First-principles data

DFT-r2SCAN run on wz-GaN:Sr,Si with 8.33% Sr and 8.33% Si as percentages of all cation sites, σ = 0, single SQS configuration, Ga40Sr4Si4N48 (remark: the same calculation in r2SCAN+rVV10 missed its lab check) finished: optical dielectric constant normal to the c-axis = 5.50, ε∞,∥ = 5.67
r2SCAN+rVV10 run on In-doped wurtzite AlN with In on 33.3% of cation sites, (0001) thin film under -1% biaxial strain, one quasirandom Al32In16N48 supercell (remark: this method missed its lab check) finished: optical dielectric constant normal to the c-axis = 4.97, ε∞,∥ = 5.23